Calculated properties

[PBEsol] monoclinic potassium calcium tin oxide (K2CaSnO4) (P2/m) (remark: doubtful): hole effective mass (harmonic mean over directions) = 1.248 m₀
[r2SCAN] rhombohedral cadmium magnesium sulfide (CdMg6S7) (R3m): hole effective mass (harmonic mean over directions) = 0.678 m₀
[PBEsol+U+D3(BJ)] rhombohedral lithium copper hafnium bromide (LiCuHfBr6) (R3): hole effective mass (harmonic mean over directions) = 1.009 m₀
[PBEsol] monoclinic K2HSeI (P2_1/m): hole effective mass (harmonic mean over directions) = 1.321 m₀, G_VRH = 5.61 GPa, Young's modulus (Voigt–Reuss–Hill average) = 14.65 GPa, maximum zone-centre vibrational frequency of the computational cell = 2267 1/cm, Poisson's ratio (Hill) = 0.305, polycrystalline P-wave velocity = 2.600 km s⁻¹
[PBEsol] monoclinic Zn2HgSSe2 (Cm): hole effective mass (harmonic mean over directions) = 0.142 m₀, G_VRH = 24.27 GPa, Young's modulus (Voigt–Reuss–Hill average) = 64.58 GPa, Poisson's ratio (Hill) = 0.331, polycrystalline P-wave velocity = 3.919 km s⁻¹
[LDA] rhombohedral indium scandium oxide (InScO3) (R32): hole effective mass (harmonic mean over directions) = 1.409 m₀
[PBEsol] orthorhombic rubidium sodium titanium selenide (Rb2Na2TiSe4) (C222): hole effective mass (harmonic mean over directions) = 1.214 m₀, maximum zone-centre vibrational frequency of the computational cell = 342.2 1/cm
[mBEEF] YLuVAsO8 (I-4m2): hole effective mass (harmonic mean over directions) = 4.341 m₀, energy relative to the composition-weighted average of Y2VAsO8 and Lu2VAsO8 in their I-4m2 forms = 6.927 meV per atom
[PBEsol+U] hexagonal CaBaBO3F (P-6): hole effective mass (harmonic mean over directions) = 1.695 m₀
[MGGAC] rhombohedral ordered GaAs0.8Sb0.2 (R3m): hole effective mass (harmonic mean over directions) = 0.234 m₀
[PBEsol] Sc2InAlN4 (P2/m) (remark: doubtful: two programs disagree under PBEsol): hole effective mass (harmonic mean over directions) = 0.842 m₀
[PBEsol] monoclinic ScSb2Se3SBr (Cm): hole effective mass (harmonic mean over directions) = 0.508 m₀, G_VRH = 17.98 GPa, Young's modulus (Voigt–Reuss–Hill average) = 44.68 GPa, maximum zone-centre vibrational frequency of the computational cell = 277.8 1/cm, energy relative to the composition-weighted average of ScSb2S4Br and ScSb2Se4Br in their C2/m forms = -5.716 meV per atom, Poisson's ratio (Hill) = 0.243
[LDA] BaSnSeTe (Pmm2): hole effective mass (harmonic mean over directions) = 0.140 m₀
[EV93] trigonal cadmium mercury zinc telluride (Cd2HgZn3Te6) (P3m1): hole effective mass (harmonic mean over directions) = 0.255 m₀
[r2SCAN+rVV10+SOC] rhombohedral yttrium indium sulfide (Y3InS6) (R3): hole effective mass (harmonic mean over directions) = 0.680 m₀
[MS-PBEl] kesterite ZnAg2SiSe4 (remark: doubtful): hole effective mass (harmonic mean over directions) = 0.418 m₀
[SG4] rhombohedral Mg3Ba3AsP2H3 (R3): hole effective mass (harmonic mean over directions) = 0.544 m₀
[LDA] Y2BiSbSe6 (Pm) (remark: doubtful): hole effective mass (harmonic mean over directions) = 0.918 m₀
[SCAN] rhombohedral InMg2SbO6 (R3) (remark: doubtful): hole effective mass (harmonic mean over directions) = 2.856 m₀
[PBEsol] tetragonal CdSr2Se2F2 (P-4m2) (remark: doubtful): hole effective mass (harmonic mean over directions) = 0.659 m₀
[rMS-RPBEl] hexagonal AsSeBr (P6_3mc): hole effective mass (harmonic mean over directions) = 0.764 m₀
[PBEsol] monoclinic ordered Ba0.25Sr0.5Ca0.25Te (P2/m): hole effective mass (harmonic mean over directions) = 0.355 m₀, G_VRH = 21.05 GPa, Young's modulus (Voigt–Reuss–Hill average) = 52.78 GPa, Poisson's ratio (Hill) = 0.254, polycrystalline P-wave velocity = 3.598 km s⁻¹
[HSE06] Si3GeN4 (Pm): hole effective mass (harmonic mean over directions) = 0.409 m₀, energy relative to the composition-weighted average of SiN and GeN in their Pnnm forms = 5.557 meV per atom
[LDA] LaCdAsO (P4/nmm): hole effective mass (harmonic mean over directions) = 0.278 m₀